Calculated properties

We ran PET-OMat-S (machine-learned potential) on ordered Ta0.5Nb0.5N [P-6m2, No. 187] and found that its ΔH_f is -1.17 eV per atom.